Calculated properties

r2SCAN+D3(BJ) gives bismuth incorporated on the hafnium sublattice in trigonal HfZr2S6 [P-3m1] (1 of 4 replaced) an a of 3.680 Å, a c lattice constant of 17.56 Å, a doped-site bond distance d_avg, averaged over the 6 nearest neighbours of 2.677 Å and a relative change in mean atomic volume of 1.617 %. DFT-PBE predicts that the (001) facet of orthorhombic W2MoSi6 [C222] (film thickness 6.6 Å) has an E_vac − E_F of 4.3 eV.